Computed values

Compound  Space group  Case  Theory  Remark  Result
gaseous W(vtms)(CO)4  -  name: tetracarbonyl(vinyltrimethylsilane)tungsten  binary-encounter-Bethe (BEB) theory on Hartree-Fock orbitals with an ωB97M-V threshold  not checked against measurements  Maxwellian EII rate coefficient at kT_e = 2 eV 1.4e-15 m³/s; Maxwellian EII rate coefficient at kT_e = 3 eV 8.1e-15 m³/s; Maxwellian EII rate coefficient at kT_e = 5 eV 4.3e-14 m³/s; Maxwellian EII rate coefficient at kT_e = 10 eV 2.1e-13 m³/s
4H-SiC  -  defect pair of a substitutional O impurity at the C site and a substitutional Ge impurity at the Si site, 4H, charge state +1, S = 1/2, hexagonal C and quasi-cubic Si sites, approximately Cs symmetry  DD-PBE0 on HSE06 geometries  -  total carbon spin population 0.24 electrons; total germanium spin population 0.41 electrons; total oxygen spin population 0.12 electrons; total silicon spin population 0.23 electrons
HBr-modified monoclinic HfO2(-111) (0.8 HBr/nm², starting from the bare surface)  -  recoil ejection of OH from the surface, center-of-mass impulse on OH along the outward normal, with its O atom 1.11 Å below the highest atom and 2 O-Hf bonds to the substrate, cell area 1.31 nm², T = 0 K  HSE06 on r²SCAN geometries  not checked against measurements  ΔE for removal of neutral OH to infinity (all atoms frozen) 6.30 eV
zinc-blende ZnSe  F-43m  Ge on Zn's site, in its lowest form at each charge  HSE06 hybrid DFT  not checked against measurements  formation energy relative to the unstrained crystal at -1.5% hydrostatic volume strain, defect charge 0 93 meV; formation energy relative to the unstrained crystal at +1.5% hydrostatic volume strain, defect charge 0 -90 meV; formation enthalpy change of the defect in charge state 0 with -2% equibiaxial strain in the (001) plane 94 meV; formation enthalpy change of the defect in charge state 0 with +2% equibiaxial strain in the (001) plane -111 meV; formation energy change ΔE_form of the defect in charge state 0 (uniaxial stress ∥ [110], -1% strain) 21 meV; formation energy change ΔE_form of the defect in charge state 0 (uniaxial stress ∥ [110], +1% strain) -32 meV
elementary step CH3C(O)2CHC(O)O* + * → CH3C(O)2CHCO* + O* on Rh(100)  -  -  r²SCAN+rVV10//rev-vdW-DF2  not checked against measurements  ΔE_rxn (species adsorbed separately) -0.20 eV
zinc-blende ZnS  -  substitutional Ti impurity at the Zn site, most stable configuration of each charge state  r2SCAN meta-GGA  not checked against measurements  diagonal component of the isotropic elastic dipole tensor, P_11 = P_22 = P_33 (charge state 0, positive for lattice expansion) 3.6 eV
monoclinic Ga2O3  -  defect pair of a vacant O site and a substitutional Ca impurity at the Ga site, charge +2, spin 1/2, on the Ga site with 4 O at a mean 1.84 Å and the O site with 3 Ga at a mean 1.91 Å, about C1 symmetry, nucleus: Ga with 4 O at 1.81 to 1.90 Å, 1.9 Å from the atom with the most spin  HSE06 hybrid DFT  the isotropic part lacks core polarization  isotropic hyperfine parameter a(⁶⁹Ga) -73.0 MHz; ⁶⁹Ga anisotropic hyperfine parameter b (A∥ = a + 2b) -1.22 MHz
amorphous oxide of Ga and Zn in the atomic ratio 1:2  -  O atom (bonded to 1 Ga and 2 Zn; 2.83 Å from the defect) at an O vacancy with one H 2.1 Å away (charge +1; as H on metal; the missing O was bonded to 3 Ga; the metals nearest to the vacant site are Ga at 1.9 Å, Ga at 2.2 Å, Ga at 2.4 Å, Zn at 2.6 Å and Zn at 2.7 Å)  LAK on r²SCAN geometries  such values missed their lab check; a learned potential made the glass  ¹⁷O quadrupolar coupling constant C_Q 3.86 MHz
the gas-phase protolysis RhF6 + CH3CH2OH → Rh(CH3CH2O)F5 + HF  -  -  PBE0-D3(BJ)//ωB97X-D3(BJ)  the same calculation in ωB97M-V missed its lab check on activation energies; spin-contaminated  ΔH≠ at T = 298 K, doublet spin surface, step 1 of 2, relative to separated reactants -73.8 kJ mol⁻¹
parallel-stacked MgBr2 (top)/HfSe2 (bottom) bilayer in the AbC BcA configuration  -  site order bottom to top, uppercase = anion, coherently strained layers  HSE06-D3(BJ) on r²SCAN+rVV10 geometries  not checked against measurements; sensitive to the layer spacing, which this method didn't relax  ΔE_stack vs. AbC AbC 13.06 meV per unit cell
N2O on O/Mo(110) at an O precoverage of 10.7 atoms/nm²  -  supercell area of 1.12 nm²  rev-vdW-DF2  this method missed its lab check on clean surfaces; the layer rearranges into a higher form than its reference, and a lower one may exist; an adsorbed state may be short-lived; it may split as it lands; the layer has a lower arrangement that the search missed  chemisorption or physisorption energy (negative if bound) -1.71 eV
a single Mg adatom at an A step (with a square microfacet) of Ti(0001)  -  -  r²SCAN+rVV10  -  energy change for attachment to the step from the lower terrace, relative to the terrace site -0.218 eV
bare (0001) face of beta-Si3N4  -  Si atom (in Cl4Si2; bonded to 3 Cl and Si, and to N of the surface) of reacted Si2Cl6 (split into Cl4Si2 (on N and Si) and 2 × Cl (on Si)), coverage 0.67 × 10¹⁴ cm⁻²  r²SCAN ΔSCF on r²SCAN+rVV10 geometries  not checked against measurements; the surface is metastable, as it has a lower form; other products may be lower  ΔE_B(Si 2p3/2) relative to Si coordinated by 3 Cl and one Si in Si2Cl6 gas -0.73 eV; initial-state contribution to the Si 2p3/2 core-level shift relative to Si bonded to 3 Cl and Si in gas-phase Si2Cl6 0.64 eV; relaxation contribution to the Si 2p3/2 chemical shift, referenced to silicon bonded to 3 Cl and one Si in the free Si2Cl6 molecule -1.37 eV
reaction HfCp(NH)Cl2* → Hf(HCl)CpNCl* on Hf/N-terminated HfN(100)  -  -  r²SCAN+rVV10//rev-vdW-DF2  the same calculation in rev-vdW-DF2 missed its lab check; no saddle, and the path may rise further  forward barrier on the proposed reaction coordinate, measured from the adsorbed reactant 3.34 eV
inward migration of F at the PtSi(011) surface with Si termination  -  lattice parameters b < a < c, 1.3 F atoms per nm², most stable surface site → most stable site 0–2.37 Å deep  r²SCAN+rVV10 on rescaled rev-vdW-DF2 geometries  not checked against measurements; the saddle leads to a state with a displaced host atom  overall barrier height excluding zero-point energy 4.67 eV
hydroxylated α-Al2O3(0001) slab bearing 15.3 bridging OH per square nanometer of surface  -  band of the bend of OH bonded to two Al (the 3rd highest in wavenumber of 3 such; one mode per cell) at the reacting site before the step O-H* + HfBr4 → O-HfBr3* + HBr, 1.4 nm² surface cell  rev-vdW-DF2  such values missed their lab check in r2SCAN+rVV10; less sure, as it couples to atoms that were held  vibrational frequency in the harmonic approximation 747 cm⁻¹
Ti diffusion along the coincidence interface of Ru(0001) with Ti-terminated TiN(111)  -  16:13 lattice match, 13.9° rotation, strains of 0.3% and 0.3% in TiN  r2SCAN meta-GGA  this method missed its lab check; an idealized interface  migration barrier of the Ti_Ru–V_Ru complex in the [2-1-10] direction 2.49 eV; migration barrier of the Ti_Ru–V_Ru complex in the [01-10] direction 2.49 eV
the gas-phase dissociation Mn(SiH3)(CO)5 → Mn(CO)5 + SiH3  -  -  ωB97M-V//ωB97X-D3(BJ)  not checked against measurements  bond dissociation energy at 0 K 2.69 eV
tetragonal (P42/nmc) Hf0.5Zr0.5O2 with Ca on 3.12% of the cation sites and W on 3.12% of the cation sites  -  stress-free, one quasi-random Hf15Zr15CaWO64 cell  r²SCAN+rVV10  not checked against measurements  shortest pseudocubic lattice parameter 5.070 angstrom; pseudocubic lattice parameter b_pc, with a_pc ≤ b_pc ≤ c_pc 5.080 angstrom; longest pseudocubic lattice constant 5.193 angstrom
a Si dangling bond (backed by two Si and one O) with P in place of the Si near the interface of SiO2 on Si0.75Ge0.25(001) strained to Si  -  0.8 Å into the Si0.75Ge0.25 from interface 2  HISS  one site in one model; shallow levels aren't counted  defect charge q stable over the whole Si0.75Ge0.25 bandgap 0.00 e
gas-phase protolysis Co(acac)2 + CH3CH(CH3)OH → Co(CH3CH(CH3)O)(acac) + Hacac  -  Hacac: acetylacetone (enol), acac: acetylacetonate  collision-limit rate theory on PBE0-D3(BJ)//ωB97X-D3(BJ)  the same calculation in ωB97M-V missed its lab check on rates; no saddle was found, and the real rate may be far lower  log10 of an upper limit on the rate constant (cm³ molecule⁻¹ s⁻¹) at 100 °C in the high-pressure limit -23.8; log10 of an upper limit on the rate constant (cm³ molecule⁻¹ s⁻¹) at 200 °C in the high-pressure limit -20.4; log10 of an upper limit on the rate constant (cm³ molecule⁻¹ s⁻¹) at 300 °C in the high-pressure limit -18.2; log10 of an upper limit on the rate constant (cm³ molecule⁻¹ s⁻¹) at 400 °C in the high-pressure limit -16.7
amorphous SiO2 with 4.1 OH per nm²  -  band of the antisymmetric Si-O stretch of OH bonded to Si (mixed with the bend of OH bonded to Si; one mode per cell) at the reacting site after the step O-H* + SiMe3Cl → O-SiMe3* + HCl, 1.5 nm² cell  DFT (PBEsol)  such values missed their lab check in r2SCAN+rVV10; one small patch, and a learned potential made the glass; the product may have lower forms  vibrational frequency in the harmonic approximation 1033 cm⁻¹
a shorted capacitor of polar (Pca21) Hf0.5Zr0.5O2 (001) between W(110) electrodes  -  8 cation planes thick, ordered alloy, bcc W strained to fit the film, abrupt single-domain model, polarization counted from cubic fluorite, with 1/2 O added and 1/2 H added for each outermost cation at its top interface, at the top electrode  PBEsol with a finer k-mesh on r²SCAN+rVV10 geometries  the same calculation in r2SCAN+rVV10 missed its lab check; includes any change in the interface's bonding  electron barrier change ΔΦ_n upon polarization switching (away from the electrode minus toward it) -0.11 eV
HfZrO4  Pc  F on O's site, on the O site with 1 Hf + 2 Zr neighbours at a mean 2.11 Å, net spin 0 μB at charge +1 and 1 μB at charge 0, in a metastable form at charge +1  HSE06 hybrid DFT  such energies were too low in their lab check  vertical photoionization energy for electron emission from charge state 0 1.39 eV
cubic Mg3CdTe4  P-43m  substitutional Cu impurity at the Mg site, alloy with ordered site occupancies  r²SCAN+rVV10  -  nearest-neighbour Cu–Te distance, charge state +1 2.57 angstrom; distance of the Cu atom from the lattice site, charge +1 0.07 angstrom; nearest-neighbour Cu–Te distance, charge state 0 2.60 angstrom; distance of the Cu atom from the lattice site, charge 0 0.00 angstrom; nearest-neighbour Cu–Te distance, charge state -1 2.61 angstrom; distance of the Cu atom from the lattice site, charge -1 0.01 angstrom
DEA pathway of gas-phase Nb(vinyl)Cl4 that releases C2H3⁻ and leaves NbCl4 neutral  -  -  CCSD(T)//ωB97X-D3(BJ)  not checked against measurements; some of this molecule's thresholds have a large triples correction  reaction threshold energy from thermochemistry at 0 K 1.40 eV
AlN  -  defect pair of a substitutional Zn impurity at the Al site and a substitutional Mg impurity at the Al site, charge +1, spin 3/2, about C1 symmetry, nucleus: Zn with 4 N at 1.92 to 2.07 Å, part of the defect, 4.92 Å from the atom with the most spin  HSE06 hybrid DFT  the ground state is unsure; the isotropic part lacks core polarization  principal component of A(⁶⁷Zn) with the smallest absolute value -41.3 MHz; intermediate-magnitude principal value of the ⁶⁷Zn hyperfine tensor -43.9 MHz; ⁶⁷Zn HFC tensor eigenvalue of greatest magnitude -49.2 MHz
amorphous oxide of In and Zn in the atomic ratio 1:1  -  O atom (bonded to 3 In; 3.87 Å from the defect) at an O vacancy holding two H (charge +2; as one H on metal and a hydroxyl; the missing O was bonded to 2 In and 2 Zn; nearest metals Zn at 1.9 Å, In at 2.1 Å, Zn at 2.6 Å, In at 3.0 Å and In at 3.6 Å)  HSE06 on r²SCAN geometries  such values missed their lab check; a learned potential made the glass  ¹⁷O quadrupolar coupling constant C_Q 3.97 MHz
the Σ5 (310)[001] symmetric tilt grain boundary in fcc Ir  -  pulled along its normal at 0 K with the lateral lattice held, 44-site bicrystal 3.9 Å across at its narrowest with boundaries 14 Å apart, 450 eV cutoff  DFT (PBEsol)  not checked against measurements; usually a few % past an instability  maximum normal stress in a first-principles tensile test 38.1 GPa
reaction SiH3CH3* → CH3* + SiH3* on Ru/Si-terminated CsCl-type RuSi(110) precovered with 3.1 PF3 per nm²  -  supercell area of 0.97 nm²  RPBE//rev-vdW-DF2  not checked against measurements; it may split as it lands  ΔE_rxn (species adsorbed separately) 0.77 eV
SiBCN glass (H atomic fraction 8%, model stoichiometry Si$_{28}$B$_{24}$N$_{54}$C$_8$H$_{10}$)  -  reaction Si-C + CH3OH → Si-OCH3 + H-C of one molecule with one Si-C bond, representative scissile bond of 1.9 Å, attacked Si center bearing 3 N and 1 C, departing C bearing 2 B and 2 Si, angled 99°, 107° and 119° from that bond  r²SCAN+rVV10  the glass is a bond-switching model; this glass's gap and easiest reactions may be those of defects  ΔZPE of reaction (vs. free molecule + bare glass) 0.16 eV
monoclinic ZrO2  -  substitutional Ga impurity at the Zr site, charge +1, spin 1, about C1 symmetry, nucleus: Zr with 7 O at 2.06 to 2.27 Å, 3.72 Å from the atom with the most spin  PBEsol on HSE06 geometries  a lower, rearranged state exists; the sign means little, as η is near 1  ⁹¹Zr quadrupole coupling constant C_Q 37.7 MHz